the gas-phase silylation Ti(N(CH3)2)4 + SiH2Cl2 → Ti(N(CH3)2)3(SiHCl2) + HN(CH3)2 by r2SCAN-D4//ωB97X-D3(BJ) (remark: not checked against measurements; part of the path wasn't followed, so the barrier may be higher) => enthalpy of the singlet transition state for step 2 of 2 relative to the separated reactants at 298 K 77.0 kJ/mol
gas-phase Hhfac-elimination reaction Rh(hfac)(CO)₂ + N₂H₄ → Rh(NH₂NH)(CO)₂ + Hhfac, Hhfac: hexafluoroacetylacetone (enol), hfac: hexafluoroacetylacetonate by PW6B95-D3(BJ)//ωB97X-D3(BJ) (remark: the same calculation in ωB97M-V missed its lab check on activation energies; DFT didn't confirm the whole path) => enthalpy of the singlet transition state for step 1 of 2 relative to the separated reactants at 298 K 20.9 kJ/mol
the gas-phase silylation Pt(CH3)2(cod) + SiHCl3 → Pt(SiCl3)(CH3)(cod) + CH4, cod: 1,5-cyclooctadiene by PW6B95-D3(BJ)//ωB97X-D3(BJ) (remark: not checked against measurements) => enthalpy of the singlet transition state for step 2 of 2 relative to the separated reactants at 298 K 35.1 kJ/mol
bimolecular gas-phase exchange reaction Pt(CH₂CHCH₂)₂ + SiH₃N(CH₃)₂ → Pt(CH₂CHCH₂)(N(CH₃)₂) + SiH₃CH₂CHCH₂ by r2SCAN-D4//ωB97X-D3(BJ) (remark: not checked against measurements) => enthalpy of the singlet transition state for step 1 of 2 relative to the separated reactants at 298 K 82.7 kJ/mol
ligand redistribution RuCl₂(CO)₃(g) + Al(CH₃)₃(g) → Ru(CH₃)Cl(CO)₃(g) + Al(CH₃)₂Cl(g) by PW6B95-D3(BJ)//ωB97X-D3(BJ) (ωB97X-V for some structures) (remark: not checked against measurements) => enthalpy of the singlet transition state for step 2 of 2 relative to the separated reactants at 298 K -90.2 kJ/mol
the gas-phase ligand exchange B(CH2CH3)2(CH3) + Zn(C2H5)2 → B(CH2CH3)3 + Zn(C2H5)(CH3) by PBE0-D3(BJ)//ωB97X-D3(BJ) (remark: not checked against measurements) => enthalpy of the singlet transition state for step 2 of 2 relative to the separated reactants at 298 K 1.3 kJ/mol
ligand redistribution Pt(CH₂CHCH₂)₂(g) + GeH₄(g) → PtH(CH₂CHCH₂)(g) + GeH₃CH₂CHCH₂(g) by r2SCAN-D4//ωB97X-D3(BJ) (remark: not checked against measurements) => enthalpy of the singlet transition state for step 2 of 2 relative to the separated reactants at 298 K 68.2 kJ/mol
the gas-phase ligand exchange PtH2(CH3)Cp + AlH3 → PtH3Cp + AlH2(CH3) by PW6B95-D3(BJ)//ωB97X-D3(BJ) (remark: not checked against measurements; one step's saddle wasn't found in DFT) => enthalpy of the singlet transition state for step 1 of 2 relative to the separated reactants at 298 K 21.5 kJ/mol
the gas-phase protolysis Pt(MeCp)(CH3)2Cl + HCl → Pt(MeCp)(CH3)Cl2 + CH4 by ωB97M-V//ωB97X-D3(BJ) (remark: this method missed its lab check on activation energies) => enthalpy of the singlet transition state for step 2 of 2 relative to the separated reactants at 298 K 126.2 kJ/mol
the gas-phase ligand exchange MoO2I2 + BCl3 → MoO2ClI + BCl2I by ωB97M-V//ωB97X-D3(BJ) (remark: not checked against measurements; a lower saddle may exist) => enthalpy of the singlet transition state for step 1 of 2 relative to the separated reactants at 298 K 38.5 kJ/mol